Simulation summary

Within PBEsol on r2SCAN geometries, cobalt diffusion by exchange with a vacancy in IrSi in Pnma (Ir-site species + V_Ir pair, cell setting with b < a < c) (remark: the same calculation in r2SCAN missed its lab check) is found to have an activation energy of diffusion at a fixed vacancy concentration of 2.84 eV.
Within RPBE on r2SCAN geometries, hafnium diffusion by exchange with a vacancy in TiSi₂ in Cmcm (Ti-site substitution plus Ti vacancy, a < c < b cell convention) (remark: the same calculation in r2SCAN missed its lab check) is found to have an activation energy of diffusion at a fixed vacancy concentration of 5.09 eV.
Within r2SCAN, manganese diffusion by exchange with a vacancy in RhSi in Pnma (Rh-site species + V_Rh pair, cell setting with b < a < c) (remark: this method missed its lab check; an upper bound) is found to have an activation energy of diffusion at a fixed vacancy concentration of 2.81 eV.
Within optB86b-vdW on r2SCAN geometries, Sc migration by the vacancy mechanism in V2AlC in P63/mmc (on Al's site, paired with a vacancy of Al) (remark: the same calculation in r2SCAN missed its lab check; an upper bound) is found to have an activation energy of diffusion at a fixed vacancy concentration of 0.85 eV.
Molybdenum diffusion by exchange with a vacancy in NbSi₂ in P6₂22 (Nb-site substitutional–vacancy pair, vacancy also on the Nb site) was studied in r2SCAN (remark: this method missed its lab check; an upper bound), where its activation energy of diffusion at a fixed vacancy concentration equals 4.98 eV.
Within PBEsol on r2SCAN geometries, gallium diffusion by exchange with a vacancy in ZrB₂ in P6/mmm (Zr-site substitutional–vacancy pair, vacancy also on the Zr site) (remark: the same calculation in r2SCAN missed its lab check; may not be converged with the cell's size) is found to have an activation energy of diffusion at a fixed vacancy concentration of 4.49 eV.
Re migration by the vacancy mechanism in Ti2AlC in P63/mmc (on Al's site, paired with a vacancy of Al) was studied in PBEsol on r2SCAN geometries (remark: the same calculation in r2SCAN missed its lab check), where its activation energy of diffusion at a fixed vacancy concentration equals 0.59 eV.
Rhodium diffusion by exchange with a vacancy in NbC in Fm3̄m (Nb-site substitutional–vacancy pair, vacancy also on the Nb site) was studied in RPBE on r2SCAN geometries (remark: the same calculation in r2SCAN missed its lab check; the ideal crystal is unstable in this method), where its activation energy of diffusion at a fixed vacancy concentration equals 3.93 eV.